Simulation summary

gaseous GeCl4(py), name: tetrachloro(pyridine)germanium by ωB97M-V//ωB97X-D3(BJ) → Cl 3p share of the extra electron's orbital in the fragmented anion 54 %, Ge 4s share of the extra electron's orbital in the fragmented anion 31 %, Ge 4p share of the extra electron's orbital in the fragmented anion 11 %, root-mean-square radius of the extra electron's orbital in the fragmented anion 2.2 Å